Formula & Symmetry & System & Method & Result \\
\hline
Ba3SnN & P63/mmc & - & r2SCAN+rVV10 & theoretical band gap 0.00 eV \\
MnFe2Pd9 & P4/mmm, tetragonal & - & r²SCAN & magnetisation μ0M 0.92 T; DOS spin polarization at EF -52 % \\
Ba2CuGa3Sn4 & P-4m2, tetragonal & - & r²SCAN & heat of formation -0.40 eV/atom \\
K2LiZnF6 & Fm-3m, cubic & - & r²SCAN & CIE L* 24; CIELAB a* (+ red, − green) -19; CIE b* -16; chroma (C*ab) 25 \\
LiNd5S8 & I-4, tetragonal & - & r²SCAN & Li–S nearest-neighbor distance 2.82 Å; Nd–S nearest-neighbor distance 2.84 Å \\
ordered Mg1.5Zn4.5Al & Immm, orthorhombic & - & r²SCAN & Bader volume averaged over Mg sites 6.9 Å^3; Bader volume averaged over Zn sites 20.4 Å^3; Bader volume averaged over Al sites 13.6 Å^3 \\
BaYb2O4 & Pnma, orthorhombic & - & r²SCAN & Yb-site μ_spin magnitude (incl. SOC) 0.84 Bohr magnetons; spin contribution to the total magnetic moment with SOC 1.83 μB per formula unit \\
BiAsS3 & Pnma & - & r2SCAN+rVV10 & elastic constant C44 9.7 GPa; elastic constant C55 8.1 GPa; elastic constant C66 22.0 GPa \\
RbNaTaBr6 & P-31c, trigonal & - & r2SCAN+rVV10 & volume 35.4 Å³/atom \\
Ag2Zn(CO3)2 & R-3, rhombohedral & - & r²SCAN & effective mass of electrons 0.63 m_e \\
(O2)ZrF5 & Cmmm, orthorhombic & - & r2SCAN+rVV10 shifted to the HSE06 gap & index of refraction for a-polarized light (589 nm) 1.51; nb(589 nm) 1.28; index of refraction for c-polarized light (589 nm) 1.33 \\
Ti(HAsO4)2·H2O & P21/c & - & r2SCAN+rVV10 shifted to the HSE06 gap & refractive index at 589 nm approximately along c* 1.79; refractive index n at 3° from [100] (λ = 589 nm) 1.85; nb(589 nm) 1.86 \\
Sn3Te2Se & P-3m1, trigonal & - & r2SCAN+rVV10 & 5s-projected electron count per Sn site in the occupied bands 1.9; mean energy of the filled tin 5s states measured from the Fermi level -6.74 eV; 5p-projected electron count per Sn site in the occupied bands 1.9; 5s-projected electron count per Te site in the occupied bands 1.8; mean energy of the filled tellurium 5s states measured from the Fermi level -11.97 eV; 5p-projected electron count per Te site in the occupied bands 4.3 \\
VFeIrPt & Pmmm, orthorhombic & 193Ir nuclear gamma resonance (NGR) spectrum & r²SCAN & δIS (Ir, rel. to Ir metal) 0.62 mm/s \\
Ca3SnH2 & Cmcm, orthorhombic & - & r²SCAN & rigidity modulus 27.6 GPa; E-modulus 66.8 GPa; Poisson's coefficient ν 0.21; ρ_calc 3.04 g cm⁻³; inverse volume compressibility 37.7 GPa; universal anisotropy index (5G_V/GR + KV/KR − 6) 0.42 \\
PtSnSi & R-3m, rhombohedral & - & r²SCAN & volume 19.8 Å³/atom \\
parkerite-type Rh3Bi2S2 & - & - & r²SCAN & real part of the dielectric constant at a wavelength of 633 nm 5.1; imaginary relative permittivity (2nk) at 633 nm 22 \\
RbAgSe4 & P2_12_12_1, orthorhombic & - & r2SCAN+rVV10 & principal EFG component Vzz at the Rb site -2.43 ×10²¹ V/m²; asymmetry parameter of the electric field gradient at Rb 0.54; magnitude of CQ(Rb) 7.84 MHz; highest zero-field quadrupole resonance frequency of the Rb nuclei 4.11 MHz; principal EFG component Vzz at the Ag site -4.78 ×10²¹ V/m²; asymmetry parameter of the electric field gradient at Ag 0.97 \\
La3Au5Zn6 & Immm, orthorhombic & - & r²SCAN & bare Drude plasma energy 3.86 eV; lowest principal unscreened plasma frequency 3.22 eV; lowest volume plasmon energy Ep 11.97 eV; plasmonic quality factor −ε1/ε2 at 633 nm 0.51; solar absorptance of an opaque sample 34 %; visible light transmittance of a 10 nm film 28 % \\
La2Pd6Si & P-3m1, trigonal & - & r²SCAN & volume 18.7 Å³/atom \\
Np2Sb & P6_3/mmc, hexagonal & - & r²SCAN & reflectivity (450 nm) 50 %; reflectivity (550 nm) 53 %; reflectivity (633 nm) 53 %; reflectivity (650 nm) 53 % \\
C19H3Cl9N2S2 & P-1, triclinic & - & r2SCAN+rVV10 & 3p-projected electron count per S site in the occupied bands 3.8; band center ε_3p − E_VBM of occupied S states -3.64 eV; 3p-projected electron count per Cl site in the occupied bands 5.0; band center ε_3p − E_VBM of occupied Cl states -3.61 eV \\
Co2VS3 & P2_1/m, monoclinic & - & r2SCAN+rVV10 & Pugh's ratio B/G 1.46; longitudinal wave velocity 4.13 km s⁻¹; transverse acoustic velocity 2.47 km s⁻¹; average sound speed v_avg 2.73 km s⁻¹; Debye temperature θD 317 K; minimum phonon thermal conductivity 0.77 W/mK \\
Hf4NiSi & P4/mcc, tetragonal & - & r²SCAN & principal EFG component Vzz at the Hf site 9.90 ×10²¹ V/m²; asymmetry parameter of the electric field gradient at Hf 0.21; magnitude of CQ(Hf) 807 MHz; highest zero-field quadrupole resonance frequency of the Hf nuclei 172 MHz; principal EFG component Vzz at the Ni site 1.32 ×10²¹ V/m²; asymmetry parameter of the electric field gradient at Ni 0.00 \\